Calculated properties

Q: What does DFT-PBEsol give for TiSiC2 (space group P63mc)?
A: The calculated lowest direct bandgap is 1.005 eV.